Crystal, Symmetry, Case, Functional, Result
AgCdGaTe3, Cm, "(010) surface, 4.4 Å film", MACE-MPA-0+D3(BJ) (machine-learned potential), surface energy 0.3 J/m2
Fe2AlSi, Pm-3m, "neutral Fe vacancy, 32-atom cell, from the pure elements", PBEsol, formation energy 1.6 eV